Relaxed structures from a DFT study of P on Si's site at the Si core of the Frank partial of vacancy type in SiC (P63mc)

They can include metastable forms and reference structures, such as a clean host or a free molecule. Learned potentials proposed many of the starting structures, and made any amorphous part.

The defect in the dipole's cell (C360PSi359, charge -1), relaxed in r2SCAN:
720
Lattice="15.9459 -19.0004 0.0069 16.0182 19.0004 0.1043 0 0 12.3107" pbc="T T T"
Si 19.475 -8.432 0.046
C 14.196 -6.487 0.047
C 21.254 -8.996 0.051
Si 24.799 -8.036 0.067
C 19.481 -6.546 0.064
Si 15.982 -5.928 0.061
Si 21.237 -5.861 0.069
C 16.029 -4.059 0.091
C 21.252 -3.998 0.082
C 10.708 -3.708 0.063
Si 17.795 -3.435 0.093
Si 12.548 -3.336 0.093
C 17.868 -1.564 0.119
Si 16.131 -0.933 0.136
Si 21.342 -0.902 0.102
C 21.204 0.916 0.14
Si 19.503 1.547 0.137
C 8.987 2.864 0.116
C 14.29 3.411 0.147
C 19.485 3.421 0.12
Si 10.733 3.747 0.146
Si 21.25 3.975 0.108
Si 16.031 4.056 0.132
C 10.689 5.606 0.111
Si 7.119 5.748 0.065
C 21.278 5.844 0.096
C 16.01 5.931 0.11
Si 12.459 6.377 0.111
Si 17.773 6.568 0.102
C 7.129 7.655 0.065
C 12.469 8.255 0.093
C 17.769 8.462 0.086
Si 10.661 8.685 0.086
Si 15.993 9.078 0.087
C 10.664 10.566 0.07
C 12.689 -1.51 0.17
Si 10.979 -0.869 0.224
C 16.113 0.931 0.16
Si 14.382 1.551 0.186
C 11.039 0.919 0.281
Si 9.22 1.023 0.391
Si 6.353 0.23 1.225
C 7.998 -3.319 1.408
Si 4.456 -2.307 1.425
C 4.492 -0.358 1.353
Si 0.791 0.324 1.446
C 16.787 -16.752 1.484
C 18.621 -14.199 1.525
C 13.24 -14.034 1.516
Si 15.036 -13.486 1.523
Si 20.408 -13.517 1.55
C 15.046 -11.567 1.547
C 9.734 -11.101 1.527
Si 13.288 -10.821 1.542
C 7.946 -8.39 1.507
Si 11.515 -8.148 1.542
C 6.165 -5.677 1.481
Si 7.97 -5.226 1.465
C 2.628 -2.902 1.456
C 6.349 2.285 1.481
Si 2.666 2.878 1.478
C 20.404 -11.587 1.575
Si 18.61 -10.995 1.563
C 18.6 -9.095 1.58
C 13.267 -8.929 1.557
C 23.926 -8.745 1.604
Si 16.831 -8.455 1.576
Si 22.12 -8.302 1.595
C 16.845 -6.566 1.597
C 22.119 -6.435 1.606
C 11.519 -6.265 1.557
Si 18.611 -5.934 1.605
Si 13.339 -5.831 1.587
Si 23.867 -5.702 1.604
C 18.647 -4.063 1.627
C 13.397 -3.982 1.628
C 23.846 -3.884 1.606
Si 15.182 -3.417 1.635
Si 20.398 -3.399 1.626
Si 9.816 -3.012 1.605
Si 25.492 -2.952 1.603
C 29.112 -2.932 1.593
C 20.489 -1.542 1.647
Si 24.211 -1.072 1.601
C 30.902 -0.305 1.572
C 25.287 0.494 1.606
Si 27.203 0.539 1.592
Si 22.189 1.481 1.633
C 27.382 2.527 1.599
Si 29.196 3.029 1.6
Si 8.037 3.308 1.63
C 22.103 3.346 1.643
Si 23.885 3.781 1.599
C 8.03 5.219 1.616
C 23.941 5.634 1.62
C 18.642 5.929 1.643
Si 25.759 5.998 1.619
Si 9.778 6.099 1.642
Si 15.127 6.537 1.647
Si 20.421 6.498 1.634
C 9.798 7.983 1.627
Si 7.983 8.377 1.606
C 15.124 8.424 1.63
C 20.42 8.385 1.621
Si 23.996 8.717 1.618
Si 13.33 8.944 1.629
Si 18.658 9.073 1.622
C 13.319 10.844 1.612
C 18.643 10.974 1.608
Si 11.51 11.305 1.607
Si 22.203 11.411 1.606
Si 16.859 11.632 1.608
C 11.495 13.22 1.6
C 16.842 13.555 1.594
Si 13.217 14.093 1.596
Si 18.639 14.172 1.585
Si 14.973 16.756 1.577
C 15.274 -1.553 1.674
Si 13.548 -0.915 1.706
Si 18.731 -0.934 1.658
C 13.561 0.927 1.736
C 18.682 0.928 1.688
Si 16.953 1.561 1.694
C 11.677 3.322 1.696
C 16.893 3.439 1.672
Si 13.409 3.991 1.683
Si 18.645 4.05 1.66
C 13.371 5.842 1.654
C 9.948 -1.18 1.793
Si 11.824 1.507 1.795
C 8.761 -0.07 2.04
C 7.281 -0.562 2.609
Si 7.18 -2.512 2.902
Si 3.566 0.305 2.928
C 14.052 -16.688 3.031
Si 15.879 -16.096 3.03
Si 8.848 -7.852 3.045
C 8.832 -5.951 3.022
Si 5.313 -4.95 3.013
C 5.345 -3.004 2.974
C 1.721 -0.324 2.972
C 3.588 2.237 3.007
Si 5.404 2.908 3.03
C 15.919 -14.17 3.058
Si 17.716 -13.554 3.068
Si 12.388 -13.295 3.059
C 17.721 -11.635 3.096
C 12.388 -11.381 3.077
Si 15.945 -10.967 3.091
Si 21.266 -10.883 3.122
Si 10.639 -10.571 3.068
C 15.937 -9.072 3.109
C 21.254 -8.995 3.129
C 10.602 -8.678 3.075
Si 14.179 -8.365 3.102
Si 19.475 -8.432 3.124
Si 24.799 -8.035 3.144
C 14.196 -6.487 3.124
C 19.482 -6.545 3.142
C 24.801 -6.165 3.144
Si 15.983 -5.928 3.139
Si 21.238 -5.861 3.146
Si 10.661 -5.572 3.095
Si 26.52 -5.254 3.144
C 10.708 -3.708 3.14
Si 22.995 -3.311 3.147
C 26.493 -3.323 3.142
Si 28.165 -2.325 3.132
C 23.158 -1.424 3.144
C 28.098 -0.265 3.116
Si 29.975 0.356 3.117
P 24.482 1.265 3.087
C 24.738 3.057 3.136
Si 26.57 3.327 3.141
C 5.385 4.872 3.081
Si 7.119 5.748 3.143
C 7.129 7.655 3.142
C 10.664 10.566 3.147
C 21.305 10.843 3.146
C 15.975 10.982 3.15
Si 14.175 11.555 3.148
Si 19.54 11.583 3.144
C 14.148 13.495 3.137
C 19.529 13.505 3.127
Si 15.929 14.188 3.131
C 15.905 16.117 3.116
Si 17.728 16.75 3.099
C 16.03 -4.059 3.168
C 21.255 -3.998 3.16
Si 17.796 -3.435 3.17
Si 12.548 -3.336 3.171
C 17.871 -1.564 3.196
C 12.688 -1.511 3.248
Si 16.132 -0.934 3.212
Si 21.363 -0.901 3.183
C 16.118 0.93 3.235
C 21.307 0.924 3.226
Si 19.562 1.543 3.216
C 8.987 2.864 3.194
C 14.292 3.411 3.224
C 19.498 3.417 3.197
Si 10.732 3.747 3.224
Si 21.263 3.965 3.185
Si 16.033 4.056 3.209
C 26.609 5.249 3.157
C 10.688 5.606 3.188
C 21.283 5.837 3.172
C 16.011 5.93 3.188
Si 23.08 6.32 3.155
Si 12.458 6.377 3.189
Si 17.774 6.568 3.179
C 23.08 8.198 3.156
C 12.469 8.255 3.171
C 17.769 8.462 3.164
Si 10.661 8.685 3.164
Si 21.324 8.949 3.157
Si 15.993 9.078 3.165
Si 10.978 -0.87 3.302
Si 14.386 1.55 3.263
C 11.038 0.919 3.359
Si 9.219 1.023 3.469
Si 6.353 0.23 4.303
C 4.492 -0.358 4.432
Si 7.97 -5.226 4.543
C 7.997 -3.319 4.486
C 2.628 -2.902 4.535
Si 4.456 -2.307 4.503
Si 0.792 0.324 4.526
C 16.788 -16.752 4.563
C 18.621 -14.199 4.603
C 13.242 -14.033 4.594
Si 15.037 -13.485 4.601
Si 20.408 -13.517 4.628
C 15.046 -11.567 4.625
C 9.734 -11.099 4.605
Si 18.61 -10.994 4.641
Si 13.289 -10.821 4.62
C 13.268 -8.928 4.634
C 7.946 -8.389 4.584
Si 11.515 -8.148 4.62
C 11.519 -6.265 4.634
C 6.165 -5.676 4.559
C 25.315 0.481 4.565
Si 27.222 0.538 4.639
C 6.349 2.285 4.559
Si 2.666 2.878 4.556
C 20.404 -11.587 4.653
C 18.6 -9.095 4.657
C 23.926 -8.745 4.681
Si 16.831 -8.455 4.654
Si 22.12 -8.302 4.673
C 16.845 -6.566 4.675
C 22.12 -6.435 4.684
Si 18.612 -5.933 4.683
Si 13.34 -5.831 4.665
Si 23.868 -5.703 4.684
C 18.648 -4.062 4.704
C 13.397 -3.982 4.706
C 23.848 -3.885 4.687
Si 15.182 -3.417 4.712
Si 20.4 -3.398 4.702
Si 9.816 -3.012 4.683
Si 25.497 -2.958 4.686
C 29.114 -2.932 4.672
C 20.493 -1.539 4.722
Si 24.223 -1.08 4.665
Si 18.735 -0.934 4.733
C 30.905 -0.305 4.653
C 27.385 2.529 4.677
Si 29.199 3.031 4.68
Si 8.037 3.308 4.707
C 22.109 3.344 4.729
C 16.896 3.438 4.747
Si 23.89 3.787 4.691
Si 18.648 4.049 4.735
C 8.03 5.219 4.694
C 23.943 5.637 4.684
C 13.371 5.842 4.731
C 18.644 5.928 4.718
Si 25.761 6 4.698
Si 9.778 6.099 4.72
Si 15.127 6.537 4.724
Si 20.422 6.496 4.708
C 9.798 7.983 4.704
Si 7.983 8.377 4.684
C 15.123 8.424 4.707
C 20.42 8.384 4.697
Si 23.996 8.718 4.695
Si 13.33 8.944 4.706
Si 18.658 9.073 4.699
C 13.319 10.844 4.69
C 18.643 10.974 4.686
Si 11.51 11.305 4.685
Si 22.203 11.411 4.683
Si 16.859 11.632 4.686
C 11.496 13.22 4.677
C 16.842 13.555 4.672
Si 13.218 14.092 4.674
Si 18.639 14.172 4.662
Si 14.974 16.757 4.656
C 15.274 -1.554 4.751
Si 13.548 -0.915 4.783
C 13.561 0.927 4.811
C 18.699 0.928 4.755
Si 22.206 1.485 4.82
Si 16.962 1.561 4.764
C 11.677 3.322 4.773
Si 13.409 3.991 4.759
C 9.947 -1.18 4.87
Si 11.824 1.507 4.871
C 8.761 -0.07 5.118
C 7.281 -0.562 5.687
Si 7.18 -2.512 5.98
Si 3.565 0.305 6.006
C 14.049 -16.69 6.11
Si 15.877 -16.097 6.109
C 15.918 -14.171 6.136
Si 17.715 -13.555 6.146
Si 12.387 -13.296 6.137
Si 10.639 -10.571 6.147
Si 8.848 -7.852 6.123
C 8.832 -5.951 6.1
Si 5.313 -4.95 6.091
C 5.345 -3.004 6.052
C 1.721 -0.325 6.052
Si 24.47 1.268 6.083
C 3.588 2.237 6.086
Si 5.404 2.908 6.108
C 17.72 -11.636 6.173
C 12.388 -11.381 6.155
Si 15.945 -10.968 6.169
Si 21.266 -10.883 6.2
C 15.937 -9.072 6.186
C 21.254 -8.996 6.206
C 10.602 -8.678 6.153
Si 14.179 -8.365 6.18
Si 19.475 -8.432 6.202
Si 24.799 -8.036 6.223
C 14.196 -6.487 6.202
C 19.482 -6.546 6.22
C 24.801 -6.167 6.223
Si 15.983 -5.928 6.217
Si 21.237 -5.861 6.224
Si 10.661 -5.573 6.173
Si 26.521 -5.258 6.224
C 16.03 -4.059 6.246
C 21.253 -3.997 6.238
C 10.708 -3.708 6.218
Si 17.796 -3.435 6.246
Si 12.548 -3.336 6.248
Si 22.992 -3.309 6.226
C 26.493 -3.33 6.223
Si 28.16 -2.327 6.21
C 23.155 -1.418 6.219
C 28.075 -0.267 6.189
Si 29.965 0.356 6.194
C 24.714 3.097 6.216
Si 26.551 3.324 6.224
C 5.385 4.872 6.159
C 26.61 5.25 6.234
Si 7.119 5.748 6.221
C 21.281 5.84 6.248
Si 23.08 6.317 6.231
C 7.129 7.655 6.22
C 23.08 8.197 6.232
C 12.469 8.255 6.249
C 17.77 8.462 6.24
Si 10.661 8.685 6.241
Si 21.324 8.949 6.233
Si 15.993 9.078 6.242
C 10.664 10.566 6.225
C 21.305 10.843 6.223
C 15.975 10.982 6.228
Si 14.175 11.555 6.226
Si 19.54 11.583 6.222
C 14.148 13.496 6.215
C 19.529 13.505 6.204
Si 15.929 14.188 6.209
C 15.905 16.117 6.195
Si 17.728 16.75 6.178
C 17.87 -1.564 6.27
C 12.688 -1.511 6.324
Si 16.132 -0.934 6.287
Si 21.353 -0.905 6.269
C 16.118 0.931 6.305
C 21.259 0.919 6.336
Si 19.533 1.545 6.305
Si 14.386 1.55 6.336
C 8.987 2.865 6.271
C 14.291 3.411 6.3
C 19.493 3.419 6.276
Si 10.732 3.747 6.301
Si 21.257 3.971 6.267
Si 16.033 4.056 6.284
C 10.689 5.606 6.266
C 16.011 5.93 6.264
Si 12.459 6.377 6.266
Si 17.774 6.568 6.255
Si 10.978 -0.87 6.379
C 11.038 0.919 6.436
Si 9.22 1.023 6.546
Si 6.353 0.23 7.381
C 4.492 -0.358 7.51
C 16.786 -16.753 7.641
C 6.165 -5.677 7.636
Si 7.97 -5.227 7.621
C 7.998 -3.319 7.563
C 2.628 -2.903 7.612
Si 4.456 -2.307 7.581
Si 0.788 0.323 7.603
C 6.349 2.285 7.637
Si 2.665 2.877 7.634
C 18.62 -14.2 7.681
C 13.238 -14.036 7.672
Si 15.034 -13.488 7.679
Si 20.408 -13.518 7.705
C 15.045 -11.568 7.703
C 20.403 -11.588 7.73
C 9.733 -11.101 7.682
Si 18.61 -10.995 7.719
Si 13.288 -10.822 7.698
C 18.6 -9.096 7.735
C 13.267 -8.929 7.712
Si 16.831 -8.455 7.731
C 7.946 -8.39 7.662
Si 11.514 -8.148 7.698
C 11.519 -6.265 7.712
Si 13.339 -5.831 7.743
Si 24.218 -1.087 7.747
C 30.895 -0.305 7.731
C 25.264 0.465 7.664
Si 27.18 0.529 7.718
C 16.842 13.555 7.749
Si 18.639 14.172 7.74
Si 14.971 16.756 7.734
C 23.926 -8.746 7.759
Si 22.119 -8.303 7.75
C 16.844 -6.567 7.753
C 22.118 -6.437 7.761
Si 18.611 -5.935 7.761
Si 23.865 -5.705 7.762
C 18.645 -4.064 7.781
C 13.397 -3.982 7.783
C 23.842 -3.888 7.765
Si 15.182 -3.417 7.789
Si 20.396 -3.401 7.781
Si 9.816 -3.012 7.76
Si 25.491 -2.964 7.763
C 29.11 -2.931 7.75
C 15.274 -1.553 7.827
C 20.484 -1.545 7.801
Si 18.727 -0.934 7.811
C 18.67 0.928 7.835
Si 16.945 1.562 7.842
C 27.371 2.521 7.755
Si 29.188 3.025 7.757
Si 8.037 3.308 7.785
C 16.891 3.44 7.824
C 22.092 3.354 7.812
Si 23.88 3.785 7.765
Si 13.409 3.991 7.836
Si 18.642 4.052 7.813
C 8.03 5.219 7.772
C 23.936 5.639 7.766
C 13.371 5.842 7.808
C 18.642 5.93 7.795
Si 25.756 5.998 7.775
Si 9.778 6.099 7.798
Si 15.127 6.537 7.801
Si 20.42 6.5 7.786
C 9.799 7.983 7.782
Si 7.984 8.377 7.761
C 15.124 8.423 7.784
C 20.42 8.386 7.774
Si 23.996 8.716 7.773
Si 13.33 8.944 7.784
Si 18.658 9.073 7.776
C 13.32 10.843 7.768
C 18.643 10.974 7.763
Si 11.511 11.304 7.763
Si 22.203 11.411 7.761
Si 16.859 11.632 7.763
C 11.495 13.219 7.756
Si 13.216 14.092 7.752
C 9.948 -1.18 7.948
Si 13.548 -0.914 7.859
C 13.561 0.927 7.886
Si 11.824 1.507 7.947
Si 22.155 1.496 7.92
C 11.677 3.322 7.85
C 8.762 -0.07 8.195
C 7.281 -0.562 8.765
C 5.346 -3.005 9.13
Si 7.18 -2.512 9.058
C 1.718 -0.325 9.129
Si 3.564 0.305 9.084
C 14.043 -16.691 9.187
Si 15.873 -16.099 9.186
C 15.917 -14.172 9.213
Si 17.714 -13.556 9.224
Si 12.382 -13.3 9.215
C 12.386 -11.384 9.233
Si 15.944 -10.969 9.246
Si 10.638 -10.572 9.224
C 10.601 -8.679 9.231
Si 8.847 -7.853 9.201
C 8.832 -5.952 9.178
Si 5.313 -4.95 9.168
Si 24.428 1.263 9.199
C 3.587 2.237 9.163
Si 5.404 2.908 9.185
C 5.385 4.871 9.237
C 17.72 -11.636 9.251
Si 21.266 -10.883 9.277
C 15.937 -9.073 9.264
C 21.253 -8.996 9.284
Si 14.179 -8.365 9.257
Si 19.474 -8.433 9.28
Si 24.799 -8.037 9.3
C 14.196 -6.487 9.28
C 19.481 -6.546 9.297
C 24.8 -6.167 9.3
Si 15.982 -5.928 9.294
Si 21.236 -5.862 9.302
Si 10.661 -5.573 9.25
Si 26.519 -5.258 9.302
C 16.029 -4.059 9.323
C 21.251 -4 9.315
C 10.708 -3.708 9.295
Si 17.794 -3.436 9.324
Si 12.548 -3.335 9.326
Si 22.988 -3.308 9.303
C 26.489 -3.332 9.3
Si 28.153 -2.326 9.288
C 17.866 -1.565 9.349
C 23.146 -1.415 9.298
Si 21.343 -0.905 9.344
C 28.054 -0.269 9.27
Si 29.952 0.356 9.272
C 8.987 2.864 9.349
C 24.699 3.091 9.294
Si 26.538 3.315 9.3
Si 21.246 3.981 9.346
C 26.604 5.244 9.312
C 10.689 5.606 9.344
Si 7.119 5.747 9.299
C 21.276 5.847 9.327
C 16.01 5.931 9.342
Si 23.077 6.318 9.311
Si 12.459 6.376 9.344
Si 17.773 6.569 9.333
C 7.129 7.655 9.298
C 23.079 8.198 9.311
C 12.469 8.255 9.326
C 17.77 8.463 9.318
Si 10.661 8.685 9.319
Si 21.324 8.949 9.312
Si 15.993 9.078 9.32
C 10.664 10.565 9.303
C 21.305 10.843 9.301
C 15.975 10.982 9.305
Si 14.175 11.555 9.304
Si 19.54 11.583 9.299
C 14.147 13.496 9.292
C 19.529 13.505 9.282
Si 15.928 14.189 9.287
C 15.903 16.117 9.272
Si 17.726 16.75 9.255
C 12.689 -1.51 9.402
Si 16.129 -0.933 9.366
C 16.107 0.931 9.385
C 21.21 0.916 9.405
Si 19.503 1.548 9.38
Si 14.38 1.551 9.415
C 14.289 3.411 9.379
C 19.482 3.422 9.353
Si 10.733 3.747 9.379
Si 16.03 4.057 9.363
Si 10.979 -0.869 9.457
C 11.04 0.919 9.513
Si 9.22 1.023 9.624
Si 6.353 0.23 10.458
C 7.998 -3.319 10.641
C 4.492 -0.358 10.587
C 16.785 -16.753 10.718
C 13.237 -14.037 10.749
C 7.946 -8.391 10.74
C 6.165 -5.677 10.714
Si 7.97 -5.227 10.699
C 2.628 -2.903 10.69
Si 4.456 -2.307 10.659
Si 0.786 0.323 10.68
C 6.349 2.285 10.714
Si 2.664 2.877 10.711
C 18.62 -14.2 10.758
Si 15.033 -13.488 10.756
Si 20.408 -13.518 10.783
C 15.045 -11.569 10.78
C 20.403 -11.588 10.808
C 9.733 -11.102 10.76
Si 18.61 -10.995 10.796
Si 13.287 -10.822 10.775
C 18.599 -9.096 10.813
C 13.267 -8.929 10.79
C 23.926 -8.746 10.837
Si 16.831 -8.455 10.809
Si 22.119 -8.303 10.828
Si 11.514 -8.148 10.775
C 16.844 -6.567 10.83
C 22.118 -6.437 10.839
C 11.519 -6.265 10.79
Si 18.61 -5.935 10.838
Si 13.339 -5.831 10.82
Si 23.865 -5.705 10.839
C 23.841 -3.888 10.841
Si 9.817 -3.012 10.838
Si 25.486 -2.958 10.838
C 29.108 -2.93 10.827
Si 24.21 -1.078 10.83
C 30.891 -0.306 10.807
C 25.248 0.473 10.796
Si 27.166 0.528 10.814
C 27.369 2.519 10.833
Si 29.185 3.024 10.834
Si 23.874 3.779 10.842
C 8.03 5.219 10.85
C 23.935 5.637 10.846
Si 7.984 8.377 10.839
C 13.319 10.843 10.845
C 18.643 10.974 10.841
Si 11.51 11.304 10.841
Si 22.203 11.411 10.839
Si 16.859 11.632 10.841
C 11.495 13.219 10.833
C 16.842 13.555 10.827
Si 13.216 14.093 10.83
Si 18.639 14.172 10.818
Si 14.969 16.756 10.811
C 18.644 -4.065 10.859
C 13.397 -3.982 10.861
Si 15.182 -3.416 10.868
Si 20.395 -3.402 10.858
C 15.274 -1.553 10.907
C 20.479 -1.548 10.877
Si 13.548 -0.914 10.939
Si 18.723 -0.934 10.889
C 18.654 0.927 10.912
Si 22.145 1.491 10.94
Si 16.936 1.562 10.921
Si 8.037 3.308 10.863
C 11.677 3.322 10.929
C 16.888 3.44 10.903
C 22.085 3.357 10.881
Si 13.409 3.991 10.915
Si 18.639 4.054 10.892
C 13.372 5.842 10.886
C 18.64 5.932 10.875
Si 25.754 5.995 10.853
Si 9.778 6.099 10.875
Si 15.127 6.537 10.879
Si 20.419 6.501 10.866
C 9.799 7.983 10.86
C 15.124 8.424 10.862
C 20.419 8.387 10.854
Si 23.995 8.716 10.851
Si 13.33 8.943 10.862
Si 18.658 9.074 10.855
C 9.948 -1.179 11.026
C 13.561 0.928 10.968
Si 11.824 1.507 11.027
C 8.762 -0.07 11.273
C 7.281 -0.562 11.842
Si 7.18 -2.512 12.135
Si 5.313 -4.95 12.246
C 5.346 -3.005 12.207
C 1.72 -0.325 12.204
Si 3.565 0.305 12.16
C 3.588 2.237 12.24
C 14.046 -16.691 12.263
Si 15.875 -16.098 12.263
C 15.917 -14.172 12.29
Si 17.715 -13.555 12.301
Si 12.384 -13.298 12.292
C 17.72 -11.636 12.329
C 12.387 -11.382 12.31
Si 15.945 -10.968 12.323
Si 10.638 -10.572 12.301
C 15.937 -9.073 12.341
C 10.602 -8.678 12.308
Si 14.179 -8.365 12.335
Si 8.848 -7.853 12.278
C 8.833 -5.952 12.255
Si 10.661 -5.572 12.328
Si 24.398 1.27 12.346
Si 5.404 2.908 12.262
C 5.385 4.872 12.314
C 15.904 16.117 12.349
Si 17.727 16.75 12.332
Si 21.266 -10.883 12.355
C 24.8 -6.166 12.377
Si 26.519 -5.256 12.378
Si 22.989 -3.306 12.38
C 26.49 -3.329 12.375
Si 28.155 -2.326 12.366
C 23.146 -1.414 12.377
C 28.059 -0.268 12.356
Si 29.957 0.356 12.352
C 24.707 3.097 12.371
Si 26.541 3.318 12.373
C 26.607 5.247 12.39
Si 23.079 6.315 12.39
C 23.08 8.196 12.39
Si 21.324 8.948 12.391
C 21.305 10.842 12.38
C 15.975 10.982 12.383
Si 14.175 11.555 12.381
Si 19.54 11.583 12.377
C 14.148 13.496 12.369
C 19.529 13.505 12.36
Si 15.929 14.188 12.364
